Calculated properties

Crystal & Space group & Theory & Magnetization M [μB per atom] \\
\hline
RhPd3 & Pm-3m & r2SCAN meta-GGA & 0.6 \\